We ran r2SCAN+rVV10 on a top Zn atom (originally bonded to 4 F and 1 O) carrying 2 SCH3 (the surface has 2 F fewer) on fluorinated wz-ZnO(101̄0), 11.9 F nm⁻² (1.34 nm^2 surface supercell) (remark: the surface is metastable, as it has a lower form) and found that its Bader charge of the Zn atom is 1.14 e, its total Bader charge of the ligands is -0.74 e, its outward displacement of the Zn atom is 0.24 Å, its length of the Zn atom's shortest bond to the surface is 2.01 Å and its number of the Zn atom's remaining bonds to the surface is 2.
When an O atom (bonded to 2 In and 1 Ga; 3.44 Å from the defect) at an O vacancy (charge +2; the missing O was bonded to 1 In and 3 Zn; nearest metals Zn at 2.2 Å, In at 2.3 Å, Zn at 2.5 Å, Zn at 2.5 Å and Zn at 3.4 Å) in amorphous mixed oxide of indium, gallium and zinc in the atomic proportions 3:1:2 is calculated with LAK on r2SCAN geometries (remark: such values missed their lab check; a learned potential made the glass), the quadrupole coupling C_Q of ¹⁷O is 5.38 MHz.
When a Rh-for-Si substitution in beta-Si₃N₄ (P6₃/m, no. 176) (spin-polarized, total moment 1 μB at charge state 0 and 2 μB at charge state -1) is calculated with HISS (remark: such values missed their lab check), the emission width at 0 K (electron capture at charge 0) is 0.56 eV.
When a pair of neutral Co and Kr atoms in vacuum (pair energy minus the sum of the isolated-atom energies, lowest state found) is calculated with scalar-relativistic LDA (remark: not checked against measurements), the interaction energy (1.2 Å apart) is 40.72 eV, the interaction energy (1.3 Å apart) is 25.63 eV, the interaction energy (1.4 Å apart) is 15.96 eV, the interaction energy (1.5 Å apart) is 9.593 eV, the interaction energy (1.6 Å apart) is 5.575 eV and the interaction energy (1.8 Å apart) is 1.617 eV.
When a regular O atom (as a self-trapping site) near the interface of amorphous HfO2 on amorphous In3GaZn2O8 (layer: amorphous HfO₂, distance from interface 2: 5.3 Å, bonded atoms: 2 Hf) is calculated with TASK (remark: one site in one model; one charge is only metastable; the glass itself may hold the carrier; the carrier is trapped on other atoms nearby; the same calculation in HSE06 missed its lab check), the transition level above valence band of amorphous In3GaZn2O8 (+1/0) is -0.20 eV.
When gaseous RuCpMe(CO) (name: carbonyl(cyclopentadienyl)(methyl)ruthenium) is calculated with ωB97X-D3(BJ), the shortest Ru-C distance (center to ligand) is 1.876 Å, the longest Ru-C distance (center to ligand) is 2.262 Å, the C-Ru-C angle is 92 degrees, the smallest C-Ru-Cp angle is 127 degrees and the largest C-Ru-Cp angle is 131 degrees.
We ran r2SCAN+rVV10 on antipolar orthorhombic Pbca ZrO₂ with a cerium cation fraction of 6.25% (εxx = εyy = -3% referred to the polar phase's (111) plane, this phase's own lowest-energy orientation, one SQS realization, Zr₃₀Ce₂O₆₄) and found that its volume per cation site is 33.01 Å³ and its mean in-plane stress (positive if tensile) is -12.3 GPa.
We ran HSE06 on r2SCAN geometries on an O atom (bonded to 3 Ga; 2.77 Å from the defect) at interstitial H (charge -1; as a hydroxyl; nearest metals Ga at 2.6 Å, Ga at 2.6 Å, In at 2.8 Å, Ga at 3.1 Å and Ga at 3.1 Å) in amorphous In-Ga oxide (In:Ga = 1:5) (remark: such values missed their lab check; a learned potential made the glass; metals trap two of the electrons, and in HSE06 such forms are almost never as stable as charge +1) and found that its quadrupole coupling C_Q of ¹⁷O is 4.94 MHz.
When the reaction cyclo[CH(SiCl3)CHCHCHCH]* → cyclo[CH(SiCl2)CHCHCHCH]* + Cl* on Si-terminated hexagonal MoSi2(10-11) is calculated with harmonic transition-state theory on rev-vdW-DF2 (remark: this method missed its lab check on barriers; the barrier may be too low, as DFT didn't follow the whole path), the log10 of the forward rate constant in s⁻¹ (200 °C) is -2.2, the log10 of the forward rate constant in s⁻¹ (300 °C) is 0.5, the log10 of the forward rate constant in s⁻¹ (400 °C) is 2.4, the log10 of the backward rate constant in s⁻¹ (300 °C, per site at unit coverages) is -8.0 and the log10 of the reaction probability per collision from the gas (300 °C) is -6.6.
When the band of the antisymmetric deformation of CH3 bonded to Ga (4 modes per cell) at the reacting site after the step O-H* + GaMe3 → O-GaMe2* + CH4 on Q³ α-cristobalite SiO₂(101) surface (4.9 SiOH nm⁻²) (supercell cross-section 1.6 nm²) is calculated with DFT-PBEsol (remark: not checked against measurements; the product may have lower forms; rough, from few k-points), the infrared intensity (per cell, summed over both in-plane directions) is 12 km/mol.
When AlCl₃ on clean Ta(110) (coverage 0.81 per nm², reacted: split into Al (on Ta) and 3 × Cl (on Ta), 3 Al-Cl bonds opened) is calculated with vdW-DF2 (remark: the same calculation in r2SCAN+rVV10 missed its lab check), the reactive adsorption energy (against half a free Al2Cl6 molecule) is -2.63 eV.
When a Zn atom (bonded to 4 O; 3.33 Å from the defect) at an O vacancy holding one H (charge -1; as H on metal; the missing O was bonded to 1 Ga and 3 Zn; nearest metals Zn at 1.5 Å, Zn at 1.6 Å, Zn at 1.8 Å, Zn at 2.0 Å and Zn at 3.3 Å) in amorphous gallium zinc oxide with an atomic Ga:Zn ratio of 1:2 is calculated with HSE06 on r2SCAN geometries (remark: such values missed their lab check; a learned potential made the glass; metals trap two of the electrons, and in HSE06 such forms are almost never as stable as charge +1), the quadrupole coupling C_Q of ⁶⁷Zn is 12.4 MHz.
When initially bare AlN(10-10), after adsorbing 1.1 HCl per nm² (0.93 nm² cell) is calculated with r2SCAN+rVV10, the mean Bader charge (added H bonded to 1 N) is 0.37 e and the mean H-N bond length (added H bonded to 1 N) is 1.022 Å.
We ran LAK + Boltzmann transport with a constant mean free path on Li₇Pb₂ (P3̄m1, no. 164) (r2SCAN-optimized geometry) (remark: the same calculation in r2SCAN missed its lab check; so anisotropic that a polycrystal's value can lie far from the mean) and found that its ordinary weak-field Hall coefficient at 295 K (negative if electron-like) (field along a) is 8.80 ×10⁻¹⁰ m³/C, its ordinary weak-field Hall coefficient at 295 K (negative if electron-like) (field along c) is 7.61 ×10⁻¹⁰ m³/C and its ordinary weak-field Hall coefficient at 295 K (negative if electron-like) (averaged over directions) is 8.40 ×10⁻¹⁰ m³/C.
When atomic H adsorbed on Ru/Si-terminated CsCl-type RuSi(110) precovered with 1.2 dmbd per nm² (1.7 nm² cell, dmbd: 2,3-dimethylbutadiene) is calculated with r2SCAN+rVV10//rev-vdW-DF2 (remark: the same calculation in rev-vdW-DF2 missed its lab check on clean surfaces), the formation energy (against H2(g)) is -0.38 eV.
We ran harmonic transition-state theory on optB88-vdW//rev-vdW-DF2 on the surface reaction MoO(NH₃)(ads) → Mo(NH₂)(OH)(ads) on Mo/N-terminated β-Mo₂N(001) (remark: the same calculation in rev-vdW-DF2 missed its lab check on barriers) and found that its log10 of the forward rate constant in s⁻¹ (200 °C) is 0.6, its log10 of the forward rate constant in s⁻¹ (300 °C) is 2.7 and its log10 of the forward rate constant in s⁻¹ (400 °C) is 4.1.